Mg substituting for Ir at the Σ3 (112)[1-10] symmetric tilt grain boundary in IrAl with the CsCl structure, solute at the Ir site with the most free volume, 1 atom per 0.88 nm²
functional: r2SCAN
remark: not checked against measurements
energy of the segregated solute minus that of the solute on a substitutional site in bulk IrAl: 0.25 eV

cubic SrTiO3:H (Pm-3m) with H_O on 1.23% of O sites, 6.2×10²⁰ cm⁻³, non-SOC calculation, ordered array of neutral impurities, host at its undoped r2SCAN lattice constants
functional: TASK on r²SCAN geometries
remark: not checked against measurements
VBM shift upon doping, with host-core alignment: -0.048 eV
spectral weight retained by the valence band edge: 96 %
H character of the VBM: 0.0 %
ΔE_CBM (doped minus undoped, host cores aligned): 0.053 eV
retained spectral weight at the conduction band minimum (CBM): 99 %
hydrogen character of the conduction band edge: 0.0 %

ferroelectric LiNbO3, Fe_Li
functional: HSE06
remark: less sure for a partly filled d or f shell; a charge may not be stable; the host's gap is unsure; this method missed its lab check
(4+/3+) transition level above the valence band: 0.93 eV
(4+/3+) transition level below the conduction band: 4.20 eV
(3+/2+) triple donor level above the valence band: 0.93 eV
(3+/2+) triple donor level below the conduction band: 4.20 eV
(+/0) donor level above the valence band: 4.66 eV
(+/0) donor level below the conduction band: 0.47 eV

[Ce(C3H2O4)2(OH)(H2O)2]²⁻ anion in water, distorted pentagonal bipyramidal, doublet, ligand bound by 4 carboxyl O; ligand, in any protonation state: malonate
functional: ωB97M-V/SMD//B3LYP-D4 with no outer waters
ε_HOMO: -7.993 eV
LUMO eigenvalue (state may have diffuse character): 0.608 eV
continuum solvation energy: -814.1 kJ/mol
total dipole moment (COM origin): 16.94 D